Calculated properties

- rhombohedral Zr$_3$GaSc$_3$O$_{12}$ (#146): r²SCAN bulk modulus K 206 GPa
- cubic Au$_6$BaO$_4$ (#225): TASK calculated TASK lowest direct band gap minus fundamental band gap 0.01 eV
- monoclinic GdB$_3$O$_6$ (#12): r2SCAN, with HSE06's ε∞ ε$_s$ 7.3
- SnF4 (I4/mmm): optB86b-vdW formation energy from the elements -2.47 eV per atom; vs experiment: formation enthalpy = -2.463 eV/atom (298.15 K)
- cubic ordered Mg$_{0.75}$Hg$_{0.25}$S (#215): HSE calculated band gap E$_g$ 2.99 eV
- orthorhombic CuTe$_2$ (#62): GGA-PBEsol net magnetic moment μ 0.00 μ_B/atom
- hexagonal MnS (#194), (10$\bar{1}$1) facet: r²SCAN specific surface energy 0.70 J/m^2
- hexagonal NaBC (#194): r2SCAN+rVV10, at 300 K with vibrations r2SCAN volume at room temperature including vibrational effects 9.55 A^3/atom
- monoclinic SrSbF (#11): vdW-DF-cx ρ 5.06 g/cm^3, energy relative to competing phases 76 meV atom⁻¹, DOS(E$_F$) 0.19 per eV per atom
- monoclinic BiSnPtIr$_2$Hf$_2$ScTe (#8): r²SCAN formation energy from the elements -0.94 eV per atom
- triclinic ordered K$_{0.5}$Na$_{0.5}$NiO$_2$ (#1), temperature: 300: Boltzmann equation in r2SCAN+U average frequency-normalised phonon broadening at room temperature from r2SCAN+U Boltzmann transport calculations 3.10 %, relative contribution of phonon coherences to the lattice thermal conductivity at room temperature (BTE, r2SCAN+U) 31.00 %
- cubic PtLaSb (#216), temperature: 300: Boltzmann equation in PET-MAD, on a structure that the potential relaxed and DFT didn't mean ratio of phonon linewidth to phonon frequency at room temperature from the Boltzmann equation with MLIP force constants 19.79 %